First-principles data

## RhPtAl2 (space group P4/mmm)
vdW-DF results
energy of formation: -0.99 eV/atom

## CdTiSi2O7 (space group C2, monoclinic)
DFT (r2SCAN) results
energy of formation: -2.83 eV/atom

## RbAuF6 (space group R-3m)
DFT (PBEsol) results
remark: doubtful: two programs disagree under PBEsol
energy of formation: -1.55 eV/atom

## MgHfTiAg (space group P4mm, tetragonal)
DFT (r2SCAN) results
energy of formation: -0.06 eV/atom

## WRuCo (space group P63/mmc, hexagonal)
RPA@r2SCAN results
energy of formation: 0.05 eV/atom

## Pb2HgSeTe2 (space group Imm2, orthorhombic)
vdW-DF-cx results
energy of formation: -0.34 eV/atom

## Hf4TiTa (space group Amm2)
DFT (PBEsol) results
energy of formation: 0.15 eV/atom

## CaMg3La2Ir4 (space group C222)
hybrid DFT (HSE06) results
remark: doubtful: it includes the strain energy of another functional's geometry
energy of formation: -0.44 eV/atom